First-principles data

HSE06-D3(BJ)//r²SCAN+rVV10 run on chlorinated (-111) facet of m-HfO2 carrying 9.2 Cl per square nanometre, reaction Hf(OiPr)2* + Cl* + iPrOH(g) → Hf(OiPr)3* + HCl(g) at a top Hf atom (originally bonded to 4 O and 3 Cl), 1.31 nm² cell (remark: not checked against measurements; includes the strain of a crowded layer; may include a rearrangement of the surface) finished: ligand uptake energy (negative = exothermic) = 0.00 eV
HSE06-D3(BJ)//r²SCAN+rVV10 run on fluorine-passivated α-Al2O3(0001) with 15.3 fluorine atoms per nm², reaction Al* + F* + NH3(g) → Al(NH2)* + HF(g) at a top Al atom (originally bonded to 3 O and 3 F), 1.37 nm² cell (remark: not checked against measurements) finished: ligand uptake energy (negative = exothermic) = 0.63 eV
HSE06-D3(BJ)//r²SCAN+rVV10 run on CrF3(01-12) at its fivefold site, reaction Cr* + F* + H(Me2amd)(g) → Cr(Me2amd)* + HF(g) (Me2amd = N,N'-dimethylacetamidinate) at a top Cr atom (originally bonded to 5 F), 1.27 nm² cell (remark: not checked against measurements) finished: ligand uptake energy (negative = exothermic) = -1.19 eV
RPBE//r²SCAN+rVV10 run on YF3 (010) surface, reaction YBr* + F* + SiBr4(g) → YBr2* + SiFBr3(g) at a top Y atom (originally bonded to 8 F), 1.66 nm² cell (remark: not checked against measurements) finished: ligand uptake energy (negative = exothermic) = -0.10 eV
HSE06-D3(BJ)//r²SCAN+rVV10 run on HfF4 (100) surface, reaction Hf(OH)2* + F* + H2O(g) → Hf(OH)3* + HF(g) at a top Hf atom (originally bonded to 6 F), 1.52 nm² cell (remark: not checked against measurements) finished: ligand uptake energy (negative = exothermic) = 0.31 eV
r²SCAN+rVV10 run on 5-coordinate surface site on α-AlF3(01-12), reaction Al* + F* + Htfac(g) → Al(tfac)* + HF(g) (tfac = trifluoroacetylacetonate) at a top Al atom (originally bonded to 5 F), 1.92 nm² cell (remark: not checked against measurements) finished: ligand uptake energy (negative = exothermic) = -1.47 eV
r²SCAN+rVV10 run on α-PdCl2(110), reaction Pd(CF3COO)* + Cl* + CF3COOH(g) → Pd(CF3COO)2* + HCl(g) at a top Pd atom (originally bonded to 4 Cl), 1.55 nm² cell (remark: not checked against measurements) finished: ligand uptake energy (negative = exothermic) = 0.56 eV
r²SCAN+rVV10 run on a-ZrF4, reaction Zr(CH3)3* + F* + Al(CH3)3(g) → Zr(CH3)4* + AlF(CH3)2(g) at a top Zr atom (originally bonded to 6 F), 1.39 nm² cell (remark: not checked against measurements; one site of one small amorphous model) finished: ligand uptake energy (negative = exothermic) = 1.64 eV
RPBE//r²SCAN+rVV10 run on SrF2 (111) surface, reaction Sr* + F* + NH3(g) → Sr(NH2)* + HF(g) at a top Sr atom (originally bonded to 7 F), 1.29 nm² cell (remark: not checked against measurements) finished: ligand uptake energy (negative = exothermic) = 2.05 eV
ωB97M-V//r²SCAN+rVV10 run on fluorinated monoclinic ZrO2(-111), with 18.0 F per nm², reaction Zr* + F* + H(Me2amd)(g) → Zr(Me2amd)* + HF(g) (Me2amd = N,N'-dimethylacetamidinate) at a top Zr atom (originally bonded to 6 F; already out on the surface, 6.4 Å from its lattice site), in a rebuilt form of the surface, 1.33 nm² cell (remark: not checked against measurements; includes a rearrangement of the surface; the surface has many rebuilt forms, and lower ones may exist; the surface is metastable, as it has a lower form) finished: ligand uptake energy (negative = exothermic) = -0.30 eV
r²SCAN+rVV10 run on bare CuO(111), reaction CuCl2(PMe3)* + PMe3(g) → CuCl2(PMe3)2* at a top Cu atom (originally bonded to 3 O), 1.39 nm² cell (remark: not checked against measurements; a state is an ion pair, not a neutral adsorbed molecule; a state may be metastable; an electron also moves, which the equation doesn't show; r2SCAN+rVV10 distorts this crystal's cell) finished: ligand uptake energy (negative = exothermic) = -0.84 eV
ωB97M-V//r²SCAN+rVV10 run on MgF2 (110) surface, reaction MgI* + F* + HI(g) → MgI2* + HF(g) at a top Mg atom (originally bonded to 5 F), 1.58 nm² cell (remark: not checked against measurements; a state may be metastable) finished: ligand uptake energy (negative = exothermic) = 1.19 eV